| Compound | Symmetry | Functional | Density of states within about 0.2 eV of the Fermi level [states/eV per atom] | Shear modulus (Hill average) [GPa] | Young's modulus (Hill average) [GPa] | Elastic constant C11 [GPa] | Elastic constant C12 [GPa] | Elastic constant C13 [GPa] |
|---|---|---|---|---|---|---|---|---|
| TaHfSe$_{3}$Te | #156 | r²SCAN+rVV10 | 0.435 | 25.63 | 62.22 | 121.2 | 26.01 | 9.91 |